| Compound | System | Theory | Minimum C-Ir distance [Å] | C solute Bader net charge [e] | Volume of the Voronoi polyhedron around the C solute [Å3] |
|---|---|---|---|---|---|
| interstitial C at the asymmetric 35.4° grain boundary (1 -4 1)/(-11 -4 5) (Σ27) in fcc Ir | site ranked 2 of 148 from the most stable by a learned potential, 1.06 solute atoms per nm² | DFT (r2SCAN) | 1.95 | -0.51 | 11.6 |